Calculated properties

Within r²SCAN+rVV10, NaSbH2Cl8 (C2/m) is found to have a band centre from the valence band top (filled shells, Cl 3p) of -1.50 eV.
Within r2SCAN, SrTiTaIr2 (I-4m2, no. 119) is found to have a nearest neighbours (Ta–Ir) of 2.58 Å, a nearest neighbours (Ti–Ir) of 2.58 Å and a nearest neighbours (Sr–Ir) of 3.39 Å.
RbCrP2O7 (P21/c, no. 14) was studied in r²SCAN+U, where its electrons per atom (filled shells, Rb 4p) equals 6.0, its band centre from the valence band top (filled shells, Rb 4p) equals -8.79 eV, its electrons per atom (filled shells, Cr 3d) equals 4.0, its band centre from the valence band top (filled shells, Cr 3d) equals -2.14 eV, its electrons per atom (filled shells, P 3p) equals 1.1 and its band centre from the valence band top (filled shells, P 3p) equals -5.82 eV.
La3B2N4 (Immm, no. 71) was studied in r2SCAN, where its field gradient Vzz (B) equals 2.23 ×10²¹ V/m², its field gradient's asymmetry (B) equals 0.07, its quadrupole coupling size (B) equals 2.19 MHz, its highest NQR line (B) equals 1.09 MHz, its field gradient Vzz (N) equals 2.45 ×10²¹ V/m² and its field gradient's asymmetry (N) equals 0.52.